formula, space group, system, method, calculated band gap [eV]
LiScI₄, P2/m, -, GW (G0W0@HSE06), 3.75
IrNiGeSi, Pmc21, -, GGA-PBEsol, 0.00
GaAl4N5, Imm2, +1% uniaxial strain along [100], r2SCANh, 4.49
TiMo₅, Cmmm, cell parameters taken from VMo₅, HSE, 0.00
Rb₃AuBr₂, Immm, -, DFT-LDA, 3.20
Al₂InP₃, P6₃22, "(10-10) biaxial strain, ε = -1.2%", TM, 0.00
4H-Ge, P63/mmc, -1.6% uniaxial strain along [11-20], SG4, 0.00
AsPO₂F₆, P-1, at p = 2 GPa, PBE0-1/3, 9.00
CdPb₂SeTe₂, I-4m2, -, TASK, 2.14
Sc₂Ti₃N₄, P-3m1, cell parameters taken from Sc₂Hf₃N₄, r²SCAN, 0.00
La₂HfZrO₇, Cm, at p = 5 GPa, HSE, 4.45
YHBrI, P63mc, at 3 GPa, vdW-DF-cx, 2.91
AgCu₂Sn₄, R-3m, -, HSE, 0.00
FeGa₃, P4₂/mnm, -, HSE, 0.95
BSe, Fmm2, -, rev-vdW-DF2, 1.76
InGa₂Al₂Sb₅, Cm, -, r2SCAN0, 1.86